Crystal; Case; Method; Remark; Result
splitting of Ge(OH)3-OGe(OH)3 (model cluster for GeO2) at its Ge–O bond by aqueous HF with two etchant molecules taking part; associative mechanism, not the lowest pathway located, 3 additional explicit waters, preformed etchant complex at 1 mol/L; ωB97M-V/SMD//B3LYP-D4; this method missed its lab check; Δ‡G at 25 °C (greatest increase from the reactants or any preceding local minimum) 43.3 kJ mol⁻¹
wet chemical oxidation of the Si-Ge bond in SiGe (cluster model SiF3-GeH3) by aqueous H2O2; extra explicit H2O: 3, etchant: 1 mol/L, reaction type: multistep oxidation; LC-ωPBE-D3(BJ)/SMD//B3LYP-D4; "this method missed its lab check; ωB97M-V's barriers for Ge and SiGe are far above those from measured etch rates"; "Δ‡G at 25 °C (greatest increase from the reactants or any preceding local minimum) 78.3 kJ mol⁻¹; log10 of the Eyring rate constant per bond (s⁻¹) at 25 °C and 1 M etchant -0.9"
aqueous cleavage of the In-O bond of In(OH)2(H2O)-OZn(OH)(H2O)2 (a cluster model of an oxide of In, Ga, Zn or Sn, such as IGZO or ITO) by OH⁻; hydrolysis reaction, 3 additional explicit waters, etchant concentration 1 mol/L; ωB97M-V/SMD//B3LYP-D4; "this method missed its lab check; the metal has fewer neighbors than in many solids, so may react far more easily than its film; the metal may hold too few waters; ωB97M-V's barriers on metals are below measured ones; forms with a further bridge, which can be much lower, were left out"; "Δ‡G at 25 °C (greatest increase from the reactants or any preceding local minimum) 38.8 kJ mol⁻¹; log10 of the Eyring rate constant per bond (s⁻¹) at 25 °C and 1 M etchant 6.0"
the aqueous oxidation of the Ge-Ge bond of Ge(SiH3)2(OH)-GeH3 (a cluster model of SiGe) by peracetic acid; 3 further explicit waters, etchant at 1 mol/L, one-step oxidation; ωB97M-V/SMD//B3LYP-D4; "this method missed its lab check; B3LYP-D4 and ωB97M-V disagree, so the saddle may be misplaced; probably too high, as this functional overestimates saddles with a long O-O bond; ωB97M-V's barriers for Ge and SiGe are far above those from measured etch rates"; "Δ‡G at 25 °C (greatest increase from the reactants or any preceding local minimum) 131.9 kJ mol⁻¹; log10 of the Eyring rate constant per bond (s⁻¹) at 25 °C and 1 M etchant -10.3; Eyring log(k2/M⁻¹ s⁻¹) per bond at 25 °C and infinite dilution -10.3"
the aqueous cleavage of the Si-O bond of Si(OSiH3)2Cl-OSiH3 (a cluster model of SiO2) by acid hydrolysis with H3O⁺; 3 further explicit waters, etchant at 1 mol/L, an alternative to the lowest path found, associative path; PBE0-D3(BJ)/SMD//B3LYP-D4; "this method missed its lab check; a structure keeps a stray imaginary mode; probably too high, as the hydronium must stay beside the bond"; Δ‡G at 25 °C (greatest increase from the reactants or any preceding local minimum) 124.1 kJ mol⁻¹
cleavage of the Si–O bond by HF in water for the Si(OSiH3)3-OH cluster model of SiO2; explicit solvation by 3 further H2O, 1 mol dm⁻³ etchant, by an associative mechanism; DLPNO-CCSD(T)/CBS//B3LYP-D4 plus ωB97M-V/SMD solvation; this method missed its lab check; "Δ‡G at 25 °C (greatest increase from the reactants or any preceding local minimum) 73.2 kJ mol⁻¹; log10 of the Eyring rate constant per bond (s⁻¹) at 25 °C and 1 M etchant 0.0"
aqueous cleavage of the Si-Br bond of Si(SiH3)3-Br (a cluster model of silicon after a halogen's etch) by HO2⁻ (keeping its O-O bond); explicit solvation by 3 further H2O, 1 mol dm⁻³ etchant, by an associative mechanism; r²SCAN-D4/SMD//B3LYP-D4; "this method missed its lab check; rough, as its top isn't a saddle"; "Δ‡G at 25 °C (greatest increase from the reactants or any preceding local minimum) 31.6 kJ mol⁻¹; log10 of the Eyring rate constant per bond (s⁻¹) at 25 °C and 1 M etchant 7.3"
nucleophilic cleavage by F⁻ of the Si–N bond in the Si(NH2)2F-NHSiH3 cluster model of Si3N4 in aqueous media; no further explicit waters, etchant at 1 mol/L, associative path; PBE0-D3(BJ)/SMD//B3LYP-D4; "this method missed its lab check; with so few waters the separated reactants lie too high, so the etchant seems too reactive; ωB97M-V's Si-N barriers are far below those from measured etch rates"; "Δ‡G at 25 °C (greatest increase from the reactants or any preceding local minimum) 121.6 kJ mol⁻¹; log10 of the Eyring rate constant per bond (s⁻¹) at 25 °C and 1 M etchant -8.5"
aqueous Si-O bond rupture in the Si(NH2)2(OH)-OSiH3 cluster model of Si oxynitride with HF2⁻ as the etching species; explicit solvation by 3 further H2O, 1 mol dm⁻³ etchant, by an associative mechanism; LC-ωPBE-D3(BJ)/SMD//B3LYP-D4; "this method missed its lab check; probably overstates the barrier, as another protonated group would leave first"; "Δ‡G at 25 °C (greatest increase from the reactants or any preceding local minimum) 74.9 kJ mol⁻¹; log10 of the Eyring rate constant per bond (s⁻¹) at 25 °C and 1 M etchant -0.3"
aqueous cleavage of the Ge-H bond of GeH(GeH3)2-H (a cluster model of germanium) by water (helped by ethylenediamine); 3 extra explicit H2O, [etchant] = 1 M, direct, adduct-free alternative to the lowest pathway found; PBE0-D3(BJ)/SMD//B3LYP-D4; "this method missed its lab check; ωB97M-V's barriers for Ge and SiGe are far above those from measured etch rates"; Δ‡G at 25 °C (greatest increase from the reactants or any preceding local minimum) 148.9 kJ mol⁻¹
Ge(OSiH3)2(SiH3)-SiH3 + HF2⁻(aq) (Ge–Si cleavage, cluster model of SiGe under native oxide); explicit solvation by 3 further H2O, 1 mol dm⁻³ etchant, associative mechanism as an alternative to the lowest route found; ωB97M-V/C-PCM//B3LYP-D4; "this method missed its lab check; rough, as a constrained structure stands in for a saddle; ωB97M-V's barriers for Ge and SiGe are far above those from measured etch rates"; Δ‡G at 25 °C (greatest increase from the reactants or any preceding local minimum) 151.9 kJ mol⁻¹
reaction of OH⁻ with Ge(GeH3)(OH)2-H (a germanium cluster model) in water that breaks the Ge–H bond; explicit solvation by 3 further H2O, 1 mol dm⁻³ etchant, by an associative mechanism; LC-ωPBE-D3(BJ)/SMD//B3LYP-D4; "this method missed its lab check; ωB97M-V's barriers for Ge and SiGe are far above those from measured etch rates"; "Δ‡G at 25 °C (greatest increase from the reactants or any preceding local minimum) 105.1 kJ mol⁻¹; log10 of the Eyring rate constant per bond (s⁻¹) at 25 °C and 1 M etchant -5.6"
aqueous cleavage of the Si-O bond of Si(OH)F2-OSiH3 (a cluster model of SiO2) by water (helped by NH4⁺); explicit solvation by 3 further H2O, 1 mol dm⁻³ etchant, associative mechanism as an alternative to the lowest route found; LC-ωPBE-D3(BJ)/SMD//B3LYP-D4; this method missed its lab check; Δ‡G at 25 °C (greatest increase from the reactants or any preceding local minimum) 53.9 kJ mol⁻¹
aqueous-phase Si–C scission by HF2⁻ in the Si(OH)3-CH2SiH3 cluster model of SiC or SiCO; explicit solvation by 4 further H2O, 1 mol dm⁻³ etchant, by an associative mechanism; LC-ωPBE-D3(BJ)/SMD//B3LYP-D4; this method missed its lab check; "Δ‡G at 25 °C (greatest increase from the reactants or any preceding local minimum) 155.4 kJ mol⁻¹; log10 of the Eyring rate constant per bond (s⁻¹) at 25 °C and 1 M etchant -14.4"
H3O⁺-assisted cleavage of the Si–O bond by HF in water for the Si(OSiH3)2(OH)-OSiH3 cluster model of SiO2; with 3 extra water molecules treated explicitly, 1 mol L⁻¹ preassembled etchant, via an associative pathway; ωB97M-V/C-PCM//B3LYP-D4; this method missed its lab check; "Δ‡G at 25 °C (greatest increase from the reactants or any preceding local minimum) 80.4 kJ mol⁻¹; base-10 logarithm of the per-bond Eyring rate in s⁻¹ at 25 °C and a pre-associated etchant concentration of 1 mol L⁻¹ -1.3"
the aqueous oxidation of the Si-Si bond of Si(BH3⁻)(SiH3)(OH)-SiH3 (a cluster model of silicon with boron) by HO2⁻; 3 further explicit waters, etchant at 1 mol/L, an alternative to the lowest path found, one-step oxidation; PBE0-D3(BJ)/SMD//B3LYP-D4; "this method missed its lab check; continuum solvation is poor at so high a charge"; Δ‡G at 25 °C (greatest increase from the reactants or any preceding local minimum) 57.2 kJ mol⁻¹
the aqueous cleavage of the Si-O bond of Si(OSiH3)F2-OSiH3 (a cluster model of SiO2) by water (helped by NH4⁺); 3 further explicit waters, etchant at 1 mol/L, associative path; ωB97M-V/C-PCM//B3LYP-D4; this method missed its lab check; "Δ‡G at 25 °C (greatest increase from the reactants or any preceding local minimum) 60.5 kJ mol⁻¹; log10 of the Eyring rate constant per bond (s⁻¹) at 25 °C and 1 M etchant 2.2"
neutral aqueous hydrolysis of GeH2(OH)–SnH3 (a cluster mimicking GeSn) at the Ge–Sn bond; direct pathway with no adduct intermediate, in pure water, 3 extra water molecules treated explicitly; ωB97M-V/SMD//B3LYP-D4; this method missed its lab check; "Δ‡G at 25 °C (greatest increase from the reactants or any preceding local minimum) 120.2 kJ mol⁻¹; per-bond log10 TST rate (rate in s⁻¹) in water alone at T = 25 °C -8.3"
aqueous cleavage of the Si-H bond of Si(SiH3)(NH2)(OH)-H (a cluster model of silicon with nitrogen) by HF; explicit solvation by 3 further H2O, 1 mol dm⁻³ etchant, associative mechanism as an alternative to the lowest route found; LC-ωPBE-D3(BJ)/SMD//B3LYP-D4; this method missed its lab check; Δ‡G at 25 °C (greatest increase from the reactants or any preceding local minimum) 105.5 kJ mol⁻¹
aqueous cleavage of the Sn-O bond of Sn(OH)3-OGa(OH)2(H2O) (a cluster model of an oxide of In, Ga, Zn or Sn, such as IGZO or ITO) by H3PO4; 3 extra explicit H2O, [etchant] = 1 M, incoming ligand coordinates to the metal first; ωB97M-V/SMD//B3LYP-D4; "this method missed its lab check; rough, as its top isn't a saddle; the metal has fewer neighbors than in many solids, so may react far more easily than its film; the metal may hold too few waters; ωB97M-V's barriers on metals are below measured ones; forms with a further bridge, which can be much lower, were left out"; "Δ‡G at 25 °C (greatest increase from the reactants or any preceding local minimum) 60.6 kJ mol⁻¹; log10 of the Eyring rate constant per bond (s⁻¹) at 25 °C and 1 M etchant 2.2"
splitting of the Ge-H bond of the SiGe model compound Ge(SiH3)(OH)2-H by the F⁻ anion in water; explicit solvation by 3 further H2O, 1 mol dm⁻³ etchant, by an associative mechanism; ωB97M-V/C-PCM//B3LYP-D4; "this method missed its lab check; ωB97M-V's barriers for Ge and SiGe are far above those from measured etch rates"; "Δ‡G at 25 °C (greatest increase from the reactants or any preceding local minimum) 123.7 kJ mol⁻¹; log10 of the Eyring rate constant per bond (s⁻¹) at 25 °C and 1 M etchant -8.9"
the aqueous cleavage of the P-O bond of PO(OH)2-OSi(OH)3 (a cluster model of phosphosilicate glass) by H3PO4; 3 further explicit waters, etchant at 1 mol/L, an alternative to the lowest path found, dissociative path; LC-ωPBE-D3(BJ)/SMD//B3LYP-D4; "this method missed its lab check; rough, as a constrained structure stands in for a saddle"; Δ‡G at 25 °C (greatest increase from the reactants or any preceding local minimum) 173.1 kJ mol⁻¹
aqueous cleavage of the Si-O bond of Si(CH3)3-OSi(OH)3 (a cluster model of a silylated oxide or low-k film) by water (helped by H3PO4); extra explicit H2O: 3, etchant: 1 mol/L, pathway: direct, no adduct; ωB97M-V/SMD//B3LYP-D4; this method missed its lab check; "Δ‡G at 25 °C (greatest increase from the reactants or any preceding local minimum) 94.2 kJ mol⁻¹; log10 of the Eyring rate constant per bond (s⁻¹) at 25 °C and 1 M etchant -3.7; Eyring log(k2/M⁻¹ s⁻¹) per bond at 25 °C and infinite dilution -3.7"
the aqueous cleavage of the Si-N bond of Si(NH2)2(OH)-NHSiH3 (a cluster model of silicon nitride) by H2O2 (keeping its O-O bond); 3 further explicit waters, etchant at 1 mol/L, associative path; ωB97M-V/C-PCM//B3LYP-D4; "this method missed its lab check; ωB97M-V's Si-N barriers are far below those from measured etch rates"; "Δ‡G at 25 °C (greatest increase from the reactants or any preceding local minimum) 62.9 kJ mol⁻¹; log10 of the Eyring rate constant per bond (s⁻¹) at 25 °C and 1 M etchant 1.8"